| Compound | Space group | Functional | Result |
|---|---|---|---|
| Al₈BeMg₃O₁₆ | P6₃mc | r²SCAN | nearest neighbours (Be–O) 1.60 Å; nearest neighbours (Al–O) 1.79 Å; nearest neighbours (Mg–O) 1.92 Å |
| TiPd2 | I4/mmm | r²SCAN | nearest neighbours (Ti–Pd) 2.67 Å |
| CaMn₂O₉P₂ | Pnma | r²SCAN+U | nearest neighbours (P–O) 1.53 Å; nearest neighbours (Mn–O) 1.84 Å; nearest neighbours (Ca–O) 2.31 Å |
| GaScLa | P4/nmm | r²SCAN | nearest neighbours (Sc–Ga) 2.84 Å; nearest neighbours (La–Ga) 3.19 Å |
| C15H14N2O2 | Pc | r²SCAN+rVV10 | nearest neighbours (H–O) 1.03 Å; nearest neighbours (C–H) 1.08 Å; nearest neighbours (C–O) 1.23 Å; nearest neighbours (C–N) 1.30 Å; nearest neighbours (C–C) 1.39 Å |
| SnGaRu₂ | Fm3̄m | r²SCAN | nearest neighbours (Ru–Ga) 2.69 Å; nearest neighbours (Ru–Sn) 2.69 Å |
| K2SrUCl8 | P2/m | r²SCAN+U | nearest neighbours (U–Cl) 2.61 Å; nearest neighbours (Sr–Cl) 2.77 Å; nearest neighbours (K–Cl) 2.99 Å |
| Ba3CeTiS6 | R-3c | r²SCAN+rVV10 | nearest neighbours (Ti–S) 2.53 Å; nearest neighbours (Ce–S) 2.83 Å; nearest neighbours (Ba–S) 3.17 Å |